Computed values

When tetragonal Au₈Ag (I4/mmm) is calculated with PET-OMat-S (machine-learned potential) (remark: without LO-TO splitting), the highest-frequency Γ mode without LO–TO splitting is 136 1/cm.
We ran HSE06 on tetragonal indium monosulfide (InS) (I4/mmm) and found that its unit-cell parameter a is 3.983 Å, its lattice parameter c is 11.21 Å, its crystallographic density Dx is 5.487 g/cm3, its mean nearest-neighbour (NN) spacing is 2.506 Å, its minimum first-shell coordination distance d_min of S is 2.506 Å and its maximum first-shell bond length around sulfur is 2.833 Å. In the lab, InS (Pnnm) shows a density of 5.18 g/cm³.
We ran LDA on trigonal CsCaSbCl₆ (P312) (remark: doubtful: it relaxed to a cell whose proportions differ from the given one's by over 8%) and found that its ΔHf is -1.96 eV atom⁻¹.
When monoclinic C₅RuSe₅ (C2/c) is calculated with rVV10, the effective mass of electrons is 2.71 mₑ.
We ran r2SCAN+rVV10 on orthorhombic W₃MoO₁₂ (Pmmm) (ε_biax = +1.6% in the (010) plane, all other strains zero) (remark: doubtful) and found that its orientationally averaged effective hole mass (harmonic average) is 1.746 mₑ.
When orthorhombic Li₂MgI₄ (Cmmm) is calculated with rSCAN (remark: doubtful), the orientationally averaged effective hole mass (harmonic average) is 0.776 mₑ.
When cubic LuCu₅ (F4̄3m) is calculated with r²SCAN, the calculated bandgap is 0.00 eV.
When trigonal Tl₃ErV₂O₈ (P3̄m1) is calculated with mBEEF (remark: doubtful: it includes the strain energy of another functional's geometry), the ΔHf is -2.35 eV atom⁻¹.
We ran LDA on orthorhombic carbon diselenide (CSe₂) (Cmce) and found that its median photon energy hν for optical transitions is 3.244 eV.
When trigonal Rb₃Cs₃Cd₆AsP₅ (P31m) is calculated with r²SCAN, the atomic volume is 31.8 Å^3/atom.
When tetragonal HgSc₂Zr (P4/mmm) (keeping the MgSc₂Zr lattice) is calculated with BEEF-vdW, the density of electronic states g(E) within roughly 0.2 eV on either side of the Fermi level is 1.157 states/eV per atom and the average band velocity magnitude at EF is 2.306 10⁵ m/s.
When Zr2BAs (Cmcm) is calculated with r²SCAN, the density of electronic states g(E) within roughly 0.2 eV on either side of the Fermi level is 0.361 states/eV per atom.